{"compound": "Eu2HfO4", "space_group": "#139", "method": "r2SCAN+rVV10", "net magnetization [μB per atom]": 2.00}
{"compound": "Li2BaHfGe2O8", "space_group": "#147", "method": "HSE", "net magnetization [μB per atom]": 0.00}